{"compound": "orthorhombic lithium bismuth sulfide (Li5BiS4)", "space_group": "Immm", "method": "r²SCAN + SOC", "valence-band spin-splitting energy [meV]": 0.00, "linear spin-splitting coefficient for holes [eV Å]": 0.00, "CB spin splitting [meV]": 0.00, "conduction-band spin-splitting constant α [eV Å]": 0.00}
{"compound": "tetragonal tantalum manganese phosphide (Ta5Mn4P4)", "space_group": "I4/m", "method": "r2SCAN", "shear modulus [GPa]": 120, "E [GPa]": 302, "transverse contraction ratio": 0.26, "density ρ [g/cm³]": 11.8, "bulk modulus [GPa]": 205, "universal elastic anisotropy index": 0.40}
{"compound": "monoclinic cesium vanadium oxide (CsV2O5)", "space_group": "P21/c", "method": "r²SCAN+U", "elastic modulus c46 [GPa]": -3.6}
{"compound": "tetragonal BaScSe2F", "space_group": "P4/mmm", "method": "r2SCAN", "Bader volume averaged over Ba sites [Å^3]": 26.8, "Bader volume averaged over Sc sites [Å^3]": 10.0, "Bader volume averaged over Se sites [Å^3]": 33.9, "Bader volume averaged over F sites [Å^3]": 15.0}